aqueous In–As cleavage intermediate of In(OH)2(H2O)-AsH2 (cluster model for InAs) with OH⁻ as the attacking species, 1 further explicit water, etchant at 1 mol/L, hydrolysis; at this point: with the bond broken and no new group other than water on the metal / ωB97M-V/SMD//B3LYP-D4 / In-As Wiberg bond order (bond to the leaving group) 0.06 / intrinsic atomic orbital charge on the central In 1.56 e / intrinsic atomic orbital charge on the leaving As -0.66 e